First-principles data

With DFT (LDA), we obtain for monoclinic Ca3NiSn3(2 0 -1) surface (space group C2/m, monoclinic) (no spin) a workfunction of 2.95 eV. Calculations on orthorhombic Hf2ZrN4 (space group Cmcm, orthorhombic) with G0W0 with spin-orbit coupling yield a calculated E_g of 0.69 eV. With r2SCAN+rVV10, we obtain for tetragonal Cu2MgGeTe4 (space group I-42m, tetragonal) an incompressibility of 53 GPa. With DFT-r2SCAN, we obtain for the (101) surface of V4Si2C (space group Pbam) a workfunction of 3.67 eV. Calculations on tetragonal RbAlTe2 (space group I4/mcm, tetragonal) with r2SCAN+rVV10 yield a theoretical density of 4.53 g/cm^3 and a cohesive energy (E_coh) of 3.36 eV/atom. Calculations on MgZrN2 (space group P3m1) with DFT-HSE06 yield a net spin moment of 0.00 μB/atom. With DFT-r2SCAN, we obtain for SrNi2Al5 (space group Immm) a formation energy per atom of -0.51 eV/atom. With DFT-HSE06, we obtain for monoclinic Mg4ZnO5 (space group C2/m, monoclinic) a calculated minimum direct band gap of 5.83 eV. Calculations on tetragonal ZnBeTe2(1 1 0) surface (space group I-42d, tetragonal) with r2SCAN+rVV10 yield a surface energy γ of 0.50 J/m². With DFT-r2SCAN, we obtain for the (211) surface of W3Al2C (space group P4132) a surface energy γ of 2.33 J/m². Calculations on orthorhombic SbAsSe3 (space group Pnma, orthorhombic) with r2SCAN+rVV10 yield a mean atomic volume of 25.9 Å3/atom. With DFT-r2SCAN, we obtain for orthorhombic CsPN2 (space group Cmce, orthorhombic) a net spin moment of 0.00 μB/atom. With r2SCANh, we obtain for rhombohedral LaGaO3 a total (electronic + ionic) dielectric constant of 29.3. When LaGaO3 (orthorhombic, Pnma) is measured, the static permittivity is 25 (at 1 MHz). Calculations on orthorhombic MgCr2B6 (space group Immm, orthorhombic) with DFT-r2SCAN yield a mean atomic volume of 8.9 Å3/atom. Calculations on CuPt-ordered GaAlAs2 with r2SCAN+rVV10 yield a shear modulus of elasticity of 46 GPa and a Young's modulus of elasticity of 115 GPa. Calculations on tetragonal LaCuOTe(1 0 2) surface (space group P4/nmm, tetragonal) with r2SCAN+rVV10 yield a surface energy γ of 0.65 J/m². Calculations on OsGe2 (space group C2/m) with DFT-r2SCAN yield a net spin moment of 0.00 μB/atom. Calculations on rhombohedral MgSO3 (space group R-3, rhombohedral) with DFT-r2SCAN yield a lattice thermal conductivity along the a axis at 300 K from the Boltzmann transport equation with r2SCAN of 4.00 W m-1 K-1, a r2SCAN lattice thermal conductivity κ_L in the b direction at 300 K from the phonon Boltzmann equation of 4.00 W m-1 K-1, a phonon thermal conductivity along the c axis at 300 K from r2SCAN Boltzmann transport calculations of 5.16 W m-1 K-1, a κ-weighted median phonon MFP (r2SCAN, BTE, 300 K) of 30.2 nm, an isotopically pure average lattice thermal conductivity at 300 K (r2SCAN, BTE) of 4.40 W m-1 K-1 and a four-phonon (4ph) share of scattering among the phonons responsible for heat transport at 300 K from the Peierls–Boltzmann equation in r2SCAN of 4.5 %. Calculations on AgGa2AsSe2 (space group I-4m2) with phonons at Γ and the response to a field (r2SCAN) yield a static dielectric constant used in AMSET of 12.3 and an effective POP energy of 25 meV. With r2SCAN+U+rVV10, we obtain for ZrSiO3 (space group R-3) a shear modulus of elasticity of 52 GPa and a Young's modulus of elasticity of 135 GPa. With r2SCAN+D4, we obtain for rhombohedral Ge5S6 (space group R-3m, rhombohedral) a theoretical density of 4.06 g/cm^3, an E_hull (compound itself excluded from the hull) of 112 meV atom⁻¹ and a density of states at the Fermi level of 0.18 per eV per atom. Calculations on orthorhombic Hf3AlC (space group Cmcm, orthorhombic) with DFT-r2SCAN yield a mean atomic volume of 17.3 Å3/atom. Calculations on orthorhombic Zr3ZnO (space group Cmcm, orthorhombic) with DFT-r2SCAN yield a r2SCAN plasma frequency of 3.47 eV, a line resistivity at 8 nm linewidth and 300 K (square cross-section, r2SCAN) of 33.8 μΩ cm, a phonon-limited resistivity at 77 K from the Ziman formula (r2SCAN) of 8.37 μΩ cm, a τ_Drude (300 K, r2SCAN) of 7.4 fs, a r2SCAN relative temperature coefficient of the electron-phonon resistivity, d(ln ρ)/dT, at 300 K of 0.367 % per K and a r2SCAN electrical resistivity anisotropy ratio (max/min) of 5.52. With r2SCAN+rVV10, we obtain for tetragonal MgSnP2 (space group I-42d, tetragonal) a lattice thermal conductivity along the most conductive direction at 300 K (BTE, r2SCAN) of 20.36 W m-1 K-1.